Calculated properties

thortveitite-type scandium disilicate; PBEsol (remark: doubtful: it includes the strain energy of another functional's geometry); energy of formation -3.2 eV/atom